DFT results

CoCp(CO)2/AlH(CH3)2 thermal ALD process for CoAl on Al/Co-terminated CoAl(110), doses: 10 Pa for 2 s then 100 Pa for 10 s, with 5 s purges; a mean-field microkinetic model on RPBE//rev-vdW-DF2 (worse than guessing on published processes) (remark: this model missed its lab check; the model has no sink for the precursor's carbon, so any that stays limits growth; no growth of CoAl, with solid C favoured; that may be false, as this functional puts deposition too far uphill; not yet steady); net Al deposition per ALD cycle at 300 °C: 0.00 atoms/nm²; net Co deposition per ALD cycle at 300 °C: 0.00 atoms/nm²
hcp Ru(0001) / C49 HfSi2(001) junction, layers listed bottom to top, 17:4 commensurate supercell, up to 1.8% strain, close-packed directions misaligned by 11° between successive crystals; r2SCAN + Landauer transport (remark: this method missed its lab check on sharp joins of pure metals; an idealized interface; may not be converged); specific resistance: 3.44 fΩ m²; mean reflection coefficient for electrons arriving from the bottom Ru layer: 88.1 %; R̄ for electrons incident from the upper HfSi2: 50.5 %; areal Landauer conductance: 0.2013 ×10¹⁵ S/m²
gas-phase protolysis Ru(C2H5)Cp(CO)2 + HI → RuCpI(CO)2 + C2H6; r2SCAN-D4//ωB97X-D3(BJ) (remark: the same calculation in ωB97M-V missed its lab check on transition metals' reaction enthalpies); ΔrH(298 K): -134.7 kJ/mol
Si(100)-(2×1), with one H on each dimer atom, reaction Si-H* + Hf(NEtMe)4 → Si-Hf(NEtMe)3* + HNEtMe (Hf(NEtMe)4 = tetrakis(ethylmethylamido)hafnium), 1.18 nm² cell; rev-vdW-DF2//r2SCAN+rVV10 (remark: r2SCAN+rVV10 missed its lab check on barriers; crowded by its periodic images); reaction barrier from the adsorbed state: 0.52 eV; transition-state level, with the zero of energy at the separated reactants: -0.23 eV